Computed values

At the DFT (r2SCAN) level, FeNi5Zn4 (P4/mmm) shows a universal anisotropy index of 2.6.
According to r²SCAN + SOC, AgCoY (#63) has a magnetic anisotropy constant of 0.073 MJ/m³ and a magnetic anisotropy energy of 0.027 meV per magnetic atom.
According to hybrid DFT (HSE06), Ge on Ga's site next to a vacancy of O in beta-Ga2O3 (C2/m) (remark: Ge_Ga–v_O(+3) is lower with its parts further apart; shallow levels aren't counted) has a highest stable charge of 3 e.
According to r²SCAN+rVV10 shifted to the HSE06 gap, GeSe (#63) has a direct absorption at 589 nm of 100 per μm.
At the r²SCAN+rVV10 with HSE06 band edges level, trigonal SrMg2Bi2(10-11) deposited on rhombohedral B(10-11) (remark: this method missed its lab check) shows a valence offset (film less substrate) of 0.10 eV.
According to r²SCAN + SOC, RuFeSr2O6 (#225) has an orbital moments (spins along [1 1 −1], Fe) of 0.018 μB, an orbital moments (spins along [1 1 −1], Ru) of -0.013 μB, an orbital moments (spins along [1 −1 0], Fe) of 0.018 μB and an orbital moments (spins along [1 −1 0], Ru) of -0.015 μB.
At the r²SCAN with HSE06 band edges level, an Al dopant on a Ti site in cubic TiSrO3 (#221) (at the defect's most favorable μ limit) (remark: further charges may be stable; The perfect crystal gains by a distortion that a defect or a carrier set off in another calculation, so it is probably unstable at 0 K, and these numbers are for the undistorted form) shows a formation energy with Fermi level at valence band top (charge -1) of 1.57 eV.
At the DFT (r2SCAN) level, Cu3Te2S (#63) shows a daylight through a 10 nm film of 56 %.
According to DFT (r2SCAN), Ir-193 Moessbauer spectrometry of IrY5Ge2 (#62) has a quadrupole splitting (Ir) of 5.97 mm/s, a field gradient Vzz (Ir) of 36.1 ×10²¹ V/m² and a field gradient's asymmetry (Ir) of 0.68.
According to DFT (r2SCAN), IrRh2MgB (#123) has a field gradient Vzz (Ir) of -27.9 ×10²¹ V/m², a field gradient's asymmetry (Ir) of 0.00, a quadrupole coupling size (Ir) of 551 MHz, a highest NQR line (Ir) of 275 MHz and a field gradient Vzz (B) of -0.34 ×10²¹ V/m².
According to r²SCAN + SOC, FePd3Pt12 (P4/mmm) has an orbital moments (spins along c, Fe) of 0.086 μB and an orbital moments (spins along a, Fe) of 0.081 μB.
According to DFT (r2SCAN), Au4PtBa8 (#166) has a field gradient Vzz (Pt) of -2.59 ×10²¹ V/m² and a field gradient's asymmetry (Pt) of 0.00.